Ruddlesden–Popper SrDy₂Al₂O₇ / r2SCAN / ΔE(VB1–VB2): 0.03 eV
Li₄YSbO₆ (C2, no. 5) / r2SCAN / volume per atom: 10.7 Å³/atom